Relaxed structures from a DFT study of C on Si's site near the interface of Al2O3 on 4H-SiC(0001)

They can include metastable forms and reference structures, such as a clean host or a free molecule. Learned potentials proposed many of the starting structures, and made any amorphous part.

A periodic cell (Al50C76H4O81Si74, charge -2), relaxed in r2SCAN:
285
Lattice="11.0974 0 0 -0.4268 11.0892 0 0.2194 0.2714 24.2736" pbc="T T T"
C 8.182 0.776 0.122
C 10.324 3.058 0.237
C 7.314 3.722 0.223
C 4.285 4.416 0.188
C 6.487 6.63 0.219
C 0.447 8.186 0.218
C 5.59 9.61 0.179
C 0.068 0.072 0.285
C 5.179 1.495 0.325
C 3.437 7.499 0.297
C 8.687 8.895 0.251
C 2.596 10.458 0.304
C 2.216 2.315 0.397
C 1.292 5.22 0.388
C 9.46 5.96 0.431
Si 6.491 0.243 0.828
Si 8.598 2.494 0.821
Si 4.746 6.169 0.786
Si 6.896 8.376 0.795
Si 0.461 1.818 0.904
Si 5.613 3.242 0.875
Si 7.73 5.427 0.918
Si 1.711 7 0.89
Si 3.937 9.198 0.932
Si 0.881 9.883 0.901
Si 9.013 10.665 0.857
Si 3.503 1.052 1.014
Si 2.638 4.038 1.016
Si 9.915 7.681 1.001
Si 10.703 4.722 1.07
C 6.498 0.259 2.727
C 4.742 6.205 2.714
C 6.914 8.407 2.689
C 9.047 10.654 2.73
C 0.501 1.788 2.788
C 8.588 2.49 2.752
C 5.612 3.236 2.775
C 7.733 5.446 2.793
C 1.758 6.961 2.788
C 9.886 7.691 2.845
C 3.913 9.207 2.805
C 0.93 9.913 2.782
C 3.497 1.039 2.853
C 2.616 4.017 2.851
C 10.713 4.724 2.894
Si 1.774 0.546 3.445
Si 9.871 1.273 3.407
Si 6.879 1.952 3.44
Si 8.985 4.202 3.447
Si 6.021 4.967 3.415
Si 3.054 5.749 3.427
Si 8.162 7.185 3.424
Si 5.207 7.935 3.372
Si 2.211 8.693 3.428
Si 10.308 9.43 3.435
Si 7.355 10.117 3.423
Si 3.911 2.781 3.455
Si 0.911 3.496 3.472
Si 0.063 6.466 3.472
Si 4.412 10.916 3.487
C 7.473 9.999 5.194
C 1.783 0.559 5.322
C 9.876 1.267 5.298
C 3.87 2.802 5.317
C 0.904 3.5 5.341
C 8.978 4.175 5.325
C 6.011 4.966 5.303
C 3.049 5.744 5.315
C 0.071 6.454 5.342
C 8.179 7.137 5.307
C 5.207 7.935 5.272
C 2.252 8.712 5.313
C 10.366 9.415 5.313
C 6.788 1.897 5.372
C 4.451 10.999 5.392
Si 0.48 1.762 5.934
Si 8.53 2.431 5.929
Si 2.611 4.017 5.94
Si 10.702 4.715 5.944
Si 7.722 5.441 5.926
Si 4.768 6.225 5.922
Si 1.786 6.979 5.944
Si 9.874 7.698 5.92
Si 6.927 8.449 5.883
Si 3.985 9.227 5.926
Si 0.95 9.921 5.932
Si 9 10.61 5.883
Si 3.535 1.076 5.966
Si 5.582 3.199 5.962
C 5.915 0.824 6.201
C 6.401 0.348 7.658
C 3.43 1.06 7.838
C 0.472 1.782 7.821
C 8.563 2.514 7.815
C 5.601 3.311 7.838
C 2.609 4.015 7.83
C 10.711 4.736 7.828
C 7.736 5.483 7.812
C 4.747 6.238 7.817
C 1.765 6.962 7.831
C 9.87 7.706 7.805
C 6.88 8.434 7.791
C 3.9 9.191 7.818
C 0.919 9.909 7.821
C 9.013 10.654 7.785
Si 5.166 1.558 8.34
Si 8.104 0.772 8.357
Si 2.178 2.285 8.45
Si 10.271 2.997 8.426
Si 4.324 4.517 8.445
Si 9.435 5.991 8.437
Si 6.462 6.721 8.441
Si 3.476 7.47 8.445
Si 0.475 8.189 8.443
Si 8.575 8.938 8.416
Si 5.618 9.707 8.382
Si 2.613 10.431 8.448
Si 10.717 11.134 8.417
Si 7.303 3.781 8.451
Si 1.325 5.235 8.452
C 8.098 0.784 10.289
C 5.163 1.572 10.277
C 10.263 2.994 10.315
C 4.317 4.508 10.347
C 9.452 6.009 10.317
C 6.463 6.715 10.342
C 0.48 8.177 10.348
C 8.572 8.942 10.305
C 5.589 9.686 10.331
C 10.72 11.126 10.312
C 2.184 2.297 10.368
C 7.319 3.805 10.377
C 1.321 5.22 10.366
C 3.455 7.461 10.352
C 2.607 10.437 10.361
Si 6.39 0.324 10.947
Si 3.491 1.085 10.942
Si 0.463 1.769 10.896
Si 8.543 2.499 10.868
Si 5.611 3.271 10.903
Si 2.616 4.017 10.943
Si 10.684 4.734 10.936
Si 4.76 6.236 10.945
Si 9.852 7.733 10.949
Si 3.884 9.187 10.935
Si 0.903 9.9 10.943
Si 8.982 10.664 10.875
Si 7.78 5.548 11.027
Si 1.75 6.935 10.957
Si 6.869 8.444 10.974
H 0.477 1.712 12.375
H 4.722 6.215 12.441
O 8.435 2.418 12.546
O 10.584 4.673 12.526
O 9.059 10.743 12.522
O 6.188 0.388 12.602
O 3.628 1.172 12.637
O 5.61 3.209 12.591
O 2.769 4.029 12.635
O 1.83 6.887 12.631
O 9.739 7.909 12.613
O 6.905 8.306 12.583
O 3.767 9.275 12.601
O 0.882 9.71 12.6
O 8.003 5.708 12.67
Al 4.026 2.918 13.536
Al 8.102 7.437 13.538
Al 4.252 10.851 13.454
Al 9.343 4.122 13.64
Al 9.548 1.065 13.716
Al 6.897 2.342 13.714
Al 2.012 8.504 13.654
Al 10.14 9.454 13.665
Al 2.548 5.433 13.914
O 10.308 2.636 14.137
O 10.449 11.133 14.408
O 7.956 1.031 14.603
O 5.126 1.953 14.632
O 7.727 3.768 14.575
O 8.685 8.916 14.613
O 2.713 10.141 14.593
O 3.931 4.403 14.729
O 2.875 7.092 14.725
O 0.465 8.792 14.766
Al 1.069 11.031 14.845
O 2.002 1.66 14.893
Al 0.693 2.801 15.046
O 1.261 4.553 14.958
O 9.754 5.237 15.044
O 5.15 10.467 15.127
O 7.612 6.825 15.232
Al 7.939 5.137 15.709
Al 6.682 11.184 15.773
Al 0.13 5.494 15.968
Al 3.817 9.617 16.048
Al 4.728 1.381 16.237
Al 8.139 8.384 16.213
Al 4.43 4.396 16.413
Al 2.83 7.166 16.481
O 10.948 2.399 16.637
O 0.96 6.899 16.61
Al 0.36 8.627 16.589
O 0.573 10.664 16.61
O 6.218 4.382 16.759
O 4.527 8.002 16.822
O 2.307 8.884 16.843
O 6.387 1.383 16.892
O 7.356 10.013 16.895
O 3.466 11.12 17.018
O 4.037 2.776 17.134
O 9.694 8.461 17.15
O 8.874 5.065 17.309
O 3.24 5.537 17.265
Al 0.225 0.938 17.538
O 0.335 4.714 17.633
Al 6.837 2.947 17.692
O 7.281 7.44 17.713
Al 10.027 3.575 17.752
Al 1.916 10.438 17.847
O 8.518 2.629 18.087
Al 5.619 7.774 18.207
O 1.835 1.094 18.361
Al 1.869 5.169 18.415
Al 8.634 6.474 18.358
O 9.643 11.237 18.525
Al 3.267 2.11 18.578
O 0.58 9.061 18.617
Al 7.119 10.307 18.682
O 5.537 9.478 18.885
Al 9.899 9.07 18.988
O 10.617 2.636 19.244
O 2.365 3.554 19.199
O 2.694 9.993 19.344
Al 9.143 1.464 19.402
O 6.15 3.456 19.36
O 9.822 7.228 19.417
O 7.366 0.806 19.546
O 4.595 1.184 19.472
O 5.351 6.456 19.522
O 8.178 9.285 19.604
O 1.691 6.43 19.685
Al 4.305 10.465 19.677
O 8.129 5.503 19.762
Al 1.776 8.423 19.845
Al 6.468 5.111 19.953
Al 1.001 2.839 20.122
Al 5.906 2.048 20.466
O 3.371 8.123 20.62
Al 9.436 6.278 20.928
O 10.202 9.715 20.901
O 1.524 1.364 21.027
Al 4.424 6.891 21.083
O 9.618 1.158 21.201
O 0.679 4.177 21.2
Al 1.512 5.804 21.441
Al 8.529 9.183 21.408
O 4.521 10.316 21.435
Al 11.158 0.254 21.488
O 1.362 9.1 21.53
O 4.419 2.548 21.606
O 3.426 5.459 21.609
O 11.031 6.845 21.728
O 8.286 7.392 21.708
O 7.207 2.334 21.786
O 6.451 5.138 21.784
O 5.738 7.875 21.851
O 9.254 4.685 22.016
O 7.278 10.354 21.962
Al 2.972 1.435 22.147
Al 3.027 9.331 22.066
Al 8.264 0.938 22.396
Al 7.66 3.947 22.538
Al 5.762 9.595 22.499
Al 3.945 4.054 22.641
Al 6.891 6.779 22.577
Al 0.019 8.499 22.567
Al 10.845 4.197 22.759
O 2.773 10.956 23.041
O 0.43 0.366 23.131
O 3.531 8.033 23.135
O 9.397 9.146 23.098
O 2.605 2.815 23.186
O 1.228 5.262 23.226
H 5.368 1.76 23.505
H 9.727 6.277 23.617

A periodic cell (Al50C76H4O81Si74, charge -2), relaxed in r2SCAN:
285
Lattice="11.0974 0 0 -0.4268 11.0892 0 0.2194 0.2714 24.2736" pbc="T T T"
C 8.159 0.783 0.132
C 10.303 3.063 0.229
C 7.297 3.733 0.226
C 4.27 4.417 0.185
C 6.472 6.647 0.238
C 0.422 8.19 0.214
C 5.568 9.614 0.179
C 0.037 0.074 0.302
C 5.159 1.5 0.313
C 3.412 7.487 0.264
C 8.663 8.902 0.268
C 2.57 10.457 0.287
C 2.193 2.319 0.368
C 1.274 5.218 0.383
C 9.443 5.966 0.433
Si 6.463 0.25 0.829
Si 8.582 2.503 0.823
Si 4.725 6.17 0.781
Si 6.875 8.397 0.817
Si 0.441 1.825 0.893
Si 5.596 3.245 0.87
Si 7.715 5.437 0.924
Si 1.689 6.997 0.88
Si 3.906 9.181 0.903
Si 0.855 9.884 0.901
Si 8.977 10.67 0.885
Si 3.474 1.058 0.983
Si 2.62 4.034 1.011
Si 9.897 7.687 1.004
Si 10.685 4.724 1.067
C 6.428 0.274 2.725
C 8.569 2.5 2.749
C 4.724 6.204 2.711
C 6.89 8.445 2.737
C 3.449 1.054 2.808
C 0.476 1.794 2.773
C 5.598 3.239 2.775
C 2.603 4.01 2.849
C 7.718 5.462 2.801
C 1.73 6.95 2.777
C 9.864 7.698 2.85
C 3.87 9.173 2.755
C 0.895 9.914 2.782
C 8.99 10.659 2.777
C 10.696 4.725 2.889
Si 1.746 0.55 3.433
Si 9.859 1.296 3.411
Si 6.864 1.956 3.436
Si 3.899 2.763 3.446
Si 6.007 4.968 3.402
Si 3.031 5.744 3.422
Si 8.138 7.206 3.423
Si 5.166 7.939 3.369
Si 2.173 8.68 3.427
Si 10.275 9.439 3.445
Si 7.262 10.194 3.449
Si 0.895 3.497 3.468
Si 8.973 4.214 3.46
Si 0.04 6.465 3.473
Si 4.296 10.884 3.465
C 4.13 10.835 5.228
C 1.714 0.561 5.312
C 9.885 1.316 5.288
C 3.885 2.754 5.32
C 0.902 3.508 5.34
C 8.987 4.229 5.336
C 6.019 4.942 5.293
C 3.034 5.726 5.311
C 0.029 6.456 5.343
C 8.126 7.244 5.307
C 5.158 7.931 5.271
C 2.147 8.642 5.31
C 10.271 9.448 5.32
C 6.89 1.871 5.362
C 7.242 10.296 5.369
Si 3.471 0.99 5.893
Si 0.467 1.781 5.936
Si 5.619 3.176 5.921
Si 2.619 3.993 5.934
Si 10.696 4.727 5.947
Si 7.719 5.485 5.924
Si 4.75 6.209 5.918
Si 1.742 6.946 5.944
Si 9.848 7.724 5.929
Si 6.836 8.515 5.919
Si 3.873 9.202 5.889
Si 0.892 9.912 5.921
Si 8.557 2.445 5.967
Si 8.959 10.725 5.959
C 7.176 0.508 6.186
C 6.517 0.32 7.647
C 3.469 1.041 7.793
C 0.489 1.782 7.828
C 8.6 2.552 7.846
C 5.622 3.266 7.804
C 2.624 4.003 7.823
C 10.727 4.74 7.834
C 7.738 5.499 7.81
C 4.755 6.221 7.812
C 1.764 6.948 7.833
C 9.869 7.707 7.811
C 6.877 8.448 7.806
C 3.895 9.171 7.802
C 0.921 9.904 7.816
C 9.049 10.653 7.833
Si 5.213 1.508 8.344
Si 8.164 0.799 8.352
Si 2.21 2.269 8.43
Si 10.3 3.011 8.447
Si 7.327 3.782 8.448
Si 4.339 4.49 8.425
Si 9.445 5.99 8.442
Si 6.463 6.724 8.444
Si 3.477 7.459 8.437
Si 0.482 8.183 8.445
Si 8.589 8.943 8.435
Si 5.61 9.71 8.378
Si 2.629 10.413 8.427
Si 10.744 11.133 8.438
Si 1.339 5.226 8.454
C 8.145 0.792 10.319
C 5.206 1.542 10.251
C 10.296 2.995 10.335
C 4.342 4.49 10.329
C 9.467 6.005 10.323
C 6.475 6.713 10.34
C 3.471 7.451 10.349
C 8.585 8.942 10.319
C 5.605 9.682 10.328
C 2.623 10.427 10.346
C 10.749 11.125 10.329
C 2.219 2.284 10.352
C 7.337 3.805 10.373
C 1.343 5.211 10.369
C 0.494 8.17 10.352
Si 3.516 1.067 10.924
Si 0.499 1.767 10.906
Si 8.572 2.501 10.879
Si 5.637 3.261 10.889
Si 2.64 4.005 10.932
Si 10.705 4.734 10.949
Si 4.774 6.223 10.937
Si 3.901 9.181 10.929
Si 0.925 9.893 10.947
Si 9.007 10.669 10.891
Si 6.439 0.311 10.95
Si 7.793 5.546 11.028
Si 1.768 6.928 10.957
Si 9.866 7.73 10.957
Si 6.881 8.44 10.978
H 0.536 1.72 12.385
H 4.734 6.189 12.432
O 10.596 4.685 12.539
O 9.086 10.735 12.54
O 6.211 0.385 12.601
O 3.657 1.164 12.617
O 8.453 2.452 12.559
O 5.622 3.191 12.575
O 2.788 4.022 12.625
O 1.847 6.879 12.632
O 9.75 7.905 12.622
O 6.91 8.302 12.586
O 3.786 9.273 12.595
O 0.906 9.701 12.604
O 8.008 5.707 12.671
Al 4.273 10.845 13.447
Al 4.039 2.915 13.527
Al 8.109 7.436 13.542
Al 9.35 4.111 13.64
Al 9.566 1.06 13.73
Al 6.911 2.343 13.714
Al 2.019 8.499 13.659
Al 10.149 9.452 13.676
Al 2.56 5.433 13.909
O 10.327 2.632 14.136
O 10.466 11.131 14.421
O 7.969 1.031 14.604
O 5.135 1.953 14.627
O 7.731 3.766 14.584
O 8.689 8.918 14.618
O 2.725 10.136 14.593
O 3.943 4.404 14.722
O 2.883 7.093 14.728
O 0.473 8.789 14.773
O 2.023 1.661 14.89
Al 1.086 11.032 14.851
Al 0.71 2.801 15.046
O 1.276 4.554 14.957
O 9.762 5.228 15.049
O 5.16 10.465 15.124
O 7.621 6.825 15.235
Al 7.947 5.137 15.711
Al 6.687 11.189 15.775
Al 0.141 5.494 15.965
Al 3.826 9.619 16.049
Al 4.729 1.388 16.234
Al 8.139 8.387 16.217
Al 4.434 4.402 16.41
Al 2.835 7.17 16.484
O 10.956 2.401 16.633
O 0.966 6.9 16.613
Al 0.364 8.629 16.598
O 0.581 10.67 16.615
O 6.219 4.388 16.761
O 4.531 8.005 16.825
O 6.389 1.39 16.889
O 2.313 8.888 16.852
O 7.358 10.019 16.9
O 3.472 11.124 17.014
O 4.039 2.782 17.131
O 9.694 8.466 17.151
O 8.874 5.067 17.314
O 3.244 5.54 17.267
Al 0.229 0.943 17.544
O 0.34 4.716 17.631
Al 6.838 2.954 17.693
Al 10.03 3.577 17.746
O 7.278 7.446 17.718
Al 1.923 10.45 17.846
O 8.52 2.631 18.081
Al 5.615 7.777 18.218
O 1.84 1.107 18.361
Al 1.87 5.175 18.418
Al 8.625 6.472 18.362
O 9.649 11.239 18.531
Al 3.271 2.121 18.579
O 0.574 9.059 18.616
Al 7.114 10.314 18.684
O 5.534 9.485 18.889
Al 9.894 9.068 18.986
O 10.618 2.636 19.236
O 2.366 3.56 19.205
Al 9.141 1.469 19.399
O 6.148 3.462 19.361
O 9.811 7.23 19.418
O 2.678 10.018 19.354
O 7.363 0.815 19.543
O 4.595 1.188 19.472
O 5.347 6.465 19.534
O 8.178 9.297 19.609
O 1.684 6.438 19.687
Al 4.297 10.467 19.682
O 8.118 5.503 19.765
Al 1.775 8.423 19.835
Al 6.458 5.119 19.961
Al 0.997 2.844 20.121
Al 5.908 2.051 20.463
O 3.387 8.144 20.584
Al 9.421 6.281 20.929
O 10.197 9.71 20.928
O 1.505 1.366 21.034
Al 4.41 6.906 21.102
O 9.607 1.168 21.197
O 0.661 4.185 21.191
Al 1.494 5.811 21.442
Al 8.515 9.188 21.415
O 4.512 10.328 21.442
Al 11.141 0.264 21.494
O 1.357 9.071 21.52
O 4.414 2.553 21.601
O 3.411 5.465 21.604
O 11.01 6.844 21.733
O 8.271 7.395 21.706
O 7.2 2.341 21.79
O 6.44 5.15 21.794
O 5.732 7.89 21.864
O 9.238 4.69 22.017
Al 3.016 9.33 22.05
O 7.27 10.369 21.96
Al 2.969 1.441 22.133
Al 8.26 0.949 22.402
Al 7.647 3.955 22.543
Al 5.759 9.61 22.5
Al 3.929 4.061 22.633
Al 6.881 6.792 22.591
Al -0.006 8.51 22.557
Al 10.83 4.2 22.752
O 2.731 10.953 23.021
O 0.36 0.343 23.145
O 3.495 7.993 23.094
O 9.361 9.141 23.115
O 2.579 2.829 23.158
O 1.212 5.258 23.222
H 5.366 1.769 23.493
H 9.71 6.286 23.619

A periodic cell (Al50C76H4O81Si74, charge -1, net moment 1 μB), relaxed in r2SCAN:
285
Lattice="11.0974 0 0 -0.4268 11.0892 0 0.2194 0.2714 24.2736" pbc="T T T"
C 8.173 0.797 0.124
C 10.331 3.079 0.216
C 7.312 3.748 0.209
C 4.275 4.445 0.169
C 6.48 6.663 0.234
C 0.432 8.208 0.211
C 5.578 9.633 0.191
C 0.046 0.088 0.311
C 5.169 1.518 0.316
C 3.427 7.521 0.297
C 8.669 8.913 0.274
C 2.582 10.477 0.307
C 2.214 2.333 0.397
C 1.29 5.239 0.377
C 9.456 5.978 0.427
Si 6.481 0.273 0.82
Si 8.608 2.522 0.796
Si 5.601 3.274 0.844
Si 4.734 6.193 0.778
Si 6.882 8.409 0.817
Si 0.457 1.839 0.895
Si 7.726 5.449 0.912
Si 1.7 7.018 0.878
Si 3.922 9.216 0.932
Si 0.865 9.897 0.9
Si 8.982 10.682 0.882
Si 3.499 1.068 1.011
Si 2.636 4.057 1.008
Si 9.907 7.698 0.997
Si 10.704 4.74 1.056
C 6.474 0.325 2.725
C 8.613 2.526 2.706
C 5.591 3.279 2.73
C 4.73 6.228 2.709
C 6.895 8.455 2.742
C 0.495 1.799 2.786
C 7.728 5.475 2.793
C 1.749 6.973 2.781
C 9.874 7.707 2.847
C 3.895 9.222 2.808
C 0.904 9.925 2.788
C 8.995 10.665 2.788
C 3.49 1.047 2.859
C 2.617 4.025 2.851
C 10.719 4.745 2.883
Si 1.767 0.555 3.429
Si 9.862 1.307 3.402
Si 6.901 2.067 3.403
Si 3.923 2.791 3.442
Si 8.993 4.233 3.442
Si 6.013 4.993 3.398
Si 3.045 5.759 3.422
Si 8.149 7.21 3.418
Si 5.176 7.945 3.377
Si 2.186 8.699 3.424
Si 10.28 9.445 3.43
Si 7.264 10.199 3.44
Si 0.91 3.512 3.464
Si 0.058 6.482 3.467
Si 4.403 10.925 3.475
C 6.93 2.196 5.197
C 1.803 0.544 5.313
C 9.874 1.307 5.295
C 3.917 2.78 5.319
C 0.917 3.508 5.337
C 9.037 4.273 5.322
C 6.006 5.027 5.291
C 3.038 5.74 5.314
C 0.061 6.486 5.34
C 8.149 7.223 5.306
C 5.158 7.936 5.282
C 2.182 8.696 5.314
C 10.252 9.455 5.313
C 7.138 10.225 5.389
C 4.505 10.889 5.403
Si 3.546 1.039 5.934
Si 0.492 1.775 5.932
Si 8.55 2.536 5.891
Si 5.658 3.261 5.885
Si 2.629 4.001 5.935
Si 10.728 4.75 5.944
Si 7.726 5.486 5.917
Si 4.745 6.228 5.929
Si 1.766 6.967 5.948
Si 9.854 7.715 5.931
Si 6.847 8.437 5.94
Si 3.909 9.171 5.943
Si 0.893 9.922 5.933
Si 8.938 10.692 5.928
C 5.922 10.959 6.088
C 6.427 0.207 7.625
C 3.468 1.031 7.808
C 0.485 1.765 7.816
C 8.572 2.507 7.795
C 5.619 3.256 7.789
C 2.619 3.991 7.821
C 10.721 4.727 7.829
C 7.737 5.474 7.806
C 4.745 6.208 7.824
C 1.757 6.939 7.834
C 9.863 7.698 7.809
C 6.867 8.403 7.825
C 3.877 9.147 7.834
C 0.903 9.896 7.818
C 9.002 10.647 7.804
Si 8.108 0.768 8.361
Si 5.202 1.504 8.351
Si 2.197 2.264 8.437
Si 10.277 2.986 8.422
Si 7.315 3.758 8.434
Si 4.335 4.472 8.429
Si 9.438 5.974 8.441
Si 8.569 8.918 8.437
Si 5.589 9.63 8.447
Si 2.61 10.398 8.447
Si 10.716 11.125 8.427
Si 1.331 5.211 8.456
Si 6.459 6.684 8.463
Si 3.462 7.428 8.464
Si 0.471 8.168 8.451
C 5.191 1.519 10.25
C 8.096 0.759 10.285
C 10.268 2.97 10.311
C 4.329 4.465 10.331
C 9.457 5.988 10.318
C 8.568 8.921 10.318
C 10.72 11.105 10.314
C 2.199 2.265 10.351
C 7.325 3.782 10.361
C 1.33 5.191 10.364
C 6.465 6.679 10.356
C 3.453 7.422 10.365
C 0.481 8.152 10.35
C 5.581 9.632 10.368
C 2.606 10.408 10.355
Si 3.497 1.051 10.932
Si 0.473 1.749 10.895
Si 8.546 2.477 10.869
Si 5.626 3.24 10.893
Si 2.626 3.987 10.939
Si 10.691 4.711 10.936
Si 0.901 9.875 10.946
Si 8.983 10.645 10.885
Si 6.402 0.274 10.96
Si 7.789 5.518 11.033
Si 4.762 6.193 10.952
Si 1.748 6.904 10.968
Si 9.855 7.71 10.959
Si 6.869 8.403 10.999
Si 3.873 9.147 10.957
H 0.501 1.703 12.372
H 4.721 6.159 12.446
O 8.428 2.402 12.539
O 10.596 4.66 12.523
O 9.055 10.735 12.525
O 6.181 0.341 12.599
O 3.641 1.151 12.616
O 5.61 3.172 12.573
O 2.773 4.008 12.626
O 1.825 6.861 12.638
O 9.745 7.89 12.618
O 6.91 8.265 12.602
O 3.743 9.245 12.616
O 0.88 9.687 12.597
O 8.025 5.672 12.674
Al 4.018 2.903 13.539
Al 4.246 10.829 13.464
Al 9.344 4.135 13.642
Al 8.12 7.419 13.558
Al 9.551 1.061 13.721
Al 6.904 2.347 13.727
Al 2.012 8.493 13.665
Al 10.156 9.444 13.676
Al 2.548 5.429 13.915
O 10.306 2.636 14.129
O 10.466 11.133 14.395
O 7.956 1.025 14.599
O 5.13 1.946 14.626
O 7.73 3.765 14.576
O 8.696 8.908 14.616
O 2.713 10.154 14.595
O 3.935 4.399 14.719
O 2.878 7.093 14.726
O 0.468 8.778 14.77
O 2.018 1.685 14.867
Al 1.082 11.057 14.855
Al 0.692 2.811 15.039
O 1.261 4.56 14.954
O 9.755 5.244 15.043
O 5.152 10.459 15.128
O 7.614 6.819 15.238
Al 7.932 5.132 15.72
Al 6.682 11.182 15.775
Al 0.132 5.5 15.97
Al 3.818 9.623 16.057
Al 4.734 1.388 16.239
Al 8.142 8.386 16.218
Al 4.436 4.403 16.407
Al 2.834 7.172 16.483
O 10.953 2.401 16.629
O 0.966 6.901 16.619
Al 0.365 8.629 16.594
O 0.579 10.685 16.609
O 6.228 4.386 16.75
O 4.527 8.011 16.824
O 2.305 8.892 16.842
O 6.393 1.387 16.889
O 7.36 10.017 16.898
O 3.466 11.131 17.016
O 4.045 2.785 17.13
O 9.698 8.468 17.15
O 8.879 5.067 17.311
O 3.248 5.541 17.26
Al 0.228 0.952 17.554
O 0.339 4.715 17.631
Al 6.844 2.951 17.692
Al 10.033 3.577 17.749
O 7.287 7.448 17.713
Al 1.917 10.45 17.848
O 8.525 2.631 18.086
Al 5.624 7.785 18.205
O 1.84 1.106 18.373
Al 1.873 5.178 18.411
Al 8.639 6.478 18.357
O 9.65 11.234 18.535
Al 3.275 2.123 18.576
O 0.577 9.079 18.62
Al 7.12 10.317 18.684
O 5.54 9.486 18.89
Al 9.895 9.079 18.983
O 10.63 2.627 19.234
O 2.373 3.564 19.198
O 2.7 10 19.338
Al 9.145 1.468 19.402
O 6.154 3.468 19.355
O 9.821 7.24 19.415
O 7.365 0.817 19.547
O 4.598 1.194 19.473
O 5.355 6.469 19.517
O 8.181 9.301 19.612
O 1.692 6.447 19.675
Al 4.307 10.476 19.679
O 8.131 5.511 19.761
Al 1.778 8.436 19.84
Al 6.471 5.124 19.949
Al 1.009 2.845 20.118
Al 5.913 2.059 20.46
O 3.368 8.136 20.626
Al 9.435 6.293 20.925
O 10.197 9.71 20.945
O 1.517 1.374 21.049
Al 4.427 6.904 21.069
O 9.615 1.167 21.199
O 0.684 4.193 21.186
Al 1.512 5.826 21.428
Al 8.511 9.193 21.416
O 4.509 10.337 21.442
Al 11.153 0.266 21.5
O 1.36 9.121 21.523
O 4.421 2.566 21.601
O 3.425 5.476 21.594
O 11.03 6.864 21.727
O 8.28 7.4 21.708
O 7.208 2.349 21.786
O 6.449 5.157 21.784
O 5.731 7.89 21.857
O 9.259 4.7 22.01
O 7.263 10.37 21.967
Al 2.986 1.449 22.14
Al 3.019 9.346 22.062
Al 8.262 0.95 22.393
Al 7.664 3.966 22.524
Al -0.006 8.536 22.543
Al 5.749 9.609 22.505
Al 3.938 4.076 22.625
Al 6.885 6.796 22.583
Al 10.854 4.214 22.74
O 2.753 10.972 23.049
O 3.527 8.061 23.14
O 9.358 9.15 23.123
O 0.363 0.346 23.155
O 2.612 2.822 23.189
O 1.238 5.274 23.216
H 5.355 1.768 23.496
H 9.725 6.298 23.614
